First-principles data

When CdI2-type germanium diiodide (P-3m1) ((0001)-plane biaxial strain: -0.75%) is calculated with rVV10 (remark: without LO-TO splitting), the highest optical phonon frequency at Γ is 165 1/cm.